{"compound": "AgAu4Zn2Si", "space_group": "R-3m", "method": "DFT (r2SCAN)", "mean Bader basin volume (Ag) [Å³]": 16.4, "mean Bader basin volume (Au) [Å³]": 20.6, "mean Bader basin volume (Zn) [Å³]": 12.3, "mean Bader basin volume (Si) [Å³]": 11.6}
{"compound": "triclinic CsAuSiH6", "space_group": "P1, #1", "method": "DFT (r2SCAN)", "mean Bader basin volume (Cs) [Å³]": 38.6, "mean Bader basin volume (Au) [Å³]": 37.0, "mean Bader basin volume (Si) [Å³]": 6.3, "mean Bader basin volume (H) [Å³]": 12.0}